Simulation summary

## gas-phase reaction Hf(NEtMe)(OMe)3 → Hf(OMe)3 + NEtMe
ωB97M(2)//PBE0-D3(BJ) results
remark: not checked against measurements
bond dissociation enthalpy at 298 K: 378.7 kJ/mol

## gas-phase reaction Sr(tfac)2 → Sr(tfac) + tfac, tfac: trifluoroacetylacetonato
ωB97M-V//PBE0-D3(BJ) results
remark: not checked against measurements
bond dissociation enthalpy at 298 K: 515.4 kJ/mol
Gibbs energy of reaction at 298 K and 1 bar: 456 kJ/mol
Gibbs energy of reaction at 500 K and 1 bar: 413 kJ/mol
Gibbs energy of reaction at 700 K and 1 bar: 369 kJ/mol

## gas-phase reaction TaF4(NEt2) → TaF3(NEt2) + F
r²SCAN-D4//PBE0-D3(BJ) results
bond dissociation enthalpy at 298 K: 589.1 kJ/mol

## gas-phase reaction Te(NEtMe)2 → Te(NEtMe) + NEtMe
ωB97M(2)//PBE0-D3(BJ) results
remark: not checked against measurements
bond dissociation enthalpy at 298 K: 180.7 kJ/mol

## gas-phase reaction ReO3(OiPr) → ReO3 + OiPr
CCSD(T)//PBE0-D3(BJ) results
remark: not checked against measurements
bond dissociation enthalpy at 298 K: 417.8 kJ/mol

## gas-phase reaction GeMe3(OEt) → GeMe2(OEt) + Me
PBE0-D3(BJ) results
bond dissociation enthalpy at 298 K: 325.5 kJ/mol
reaction entropy at 298 K and 1 bar: 168 J/(mol K)

## the gas-phase reaction SnMe3(SMe) → SnMe3 + SMe
ωB97M(2)//PBE0-D3(BJ) results
remark: not checked against measurements
bond dissociation enthalpy at 298 K: 303.3 kJ/mol

## gas-phase reaction ZnCl2 → ZnCl + Cl
r²SCAN-D4//PBE0-D3(BJ) results
bond dissociation enthalpy at 298 K: 426.3 kJ/mol

## the gas-phase reaction BMe2(SiCl3) → BMe2 + SiCl3
r²SCAN-D4//PBE0-D3(BJ) results
remark: not checked against measurements
bond dissociation enthalpy at 298 K: 340.9 kJ/mol

## gas-phase reaction SnEt2 → SnEt + Et
PBE0-D3(BJ) results
bond dissociation enthalpy at 298 K: 204.3 kJ/mol
reaction entropy at 298 K and 1 bar: 182 J/(mol K)

## gas-phase reaction LaCp2(NHMe) → LaCp2 + NHMe
r²SCAN-D4//PBE0-D3(BJ) results
remark: not checked against measurements
bond dissociation enthalpy at 298 K: 338.2 kJ/mol

## gas-phase reaction Mo(NEtMe)6 → Mo(NEtMe)5 + NEtMe
ωB97M(2)//PBE0-D3(BJ) results
remark: not checked against measurements; the functionals disagree widely
bond dissociation enthalpy at 298 K: 183.8 kJ/mol

## gas-phase reaction NbF5(thf) → NbF5 + THF, thf: tetrahydrofuran
PBE0-D3(BJ) results
remark: not checked against measurements
bond dissociation enthalpy at 298 K: 100.8 kJ/mol
reaction entropy at 298 K and 1 bar: 164 J/(mol K)